DFT results

* film of Ag(100) [Fm-3m] on Nd2O2Se(0001) [P-3m1]: r²SCAN+rVV10 closest atomic contact across the interface 2.37 Å, potential step due to the interface dipole 0.881 eV
* film of AlPO4(10-10) [P3121] on SiO2(10-10) [P3221]: r²SCAN+rVV10 closest atomic contact across the interface 1.67 Å
* P-3m1 Ta2C(0001) on Fm-3m Be2C(111): r²SCAN+rVV10 closest atomic contact across the interface 2.42 Å, potential step due to the interface dipole 1.79 eV
* film of TiSi2(010) [Cmcm] on Cd2GeAs4(001) [Pnma]: r²SCAN+rVV10 closest atomic contact across the interface 2.67 Å, potential step due to the interface dipole -1.02 eV
* film of CrSb(10-11) [P63/mmc] on CrSi2(10-10) [P6222]: r²SCAN+rVV10 closest atomic contact across the interface 2.39 Å
* film of BaSrTi2O6(110) [I4mm] [perovskite (100)] on Sr2Sn(001) [Pnma]: r²SCAN+rVV10 closest atomic contact across the interface 2.45 Å
* film of Re(10-11) [P63/mmc] on RbLaO2(10-14) [R-3m], fit 2: r²SCAN+rVV10 closest atomic contact across the interface 1.92 Å, potential step due to the interface dipole 4.03 eV
* film of Ag(110) [Fm-3m] on CdSe(110) [F-43m], fit 3: r²SCAN+rVV10 closest atomic contact across the interface 2.53 Å, potential step due to the interface dipole -0.705 eV
* film of TaNi2(001) [I4/mmm] on BaNiF6(10-10) [R-3m]: r²SCAN+rVV10 closest atomic contact across the interface 1.83 Å, potential step due to the interface dipole -1.91 eV
* film of RuAl(100) [Pm-3m] on LaCuO2(01-12) [R-3m]: r²SCAN+rVV10 closest atomic contact across the interface 2.03 Å, potential step due to the interface dipole 1.08 eV
* film of YAg(111) [Pm-3m] on InSe(0001) [P63/mmc], fit 2: r²SCAN+rVV10 closest atomic contact across the interface 2.61 Å, potential step due to the interface dipole -2.77 eV
* film of FeNi(100) [P4/mmm] on NiSb(0001) [P63/mmc], fit 2: r²SCAN+rVV10 closest atomic contact across the interface 2.38 Å, Φ(FeNi) − Φ(NiSb) 0.0509 eV